Calculated properties

We ran GGA-PBEsol on SnSi7 (Pm) (+1% biaxial strain in the (001) plane) and found that its maximum distance from Si to its first-shell neighbors is 2.585 Å and its (001) out-of-plane strain is -0.579 %.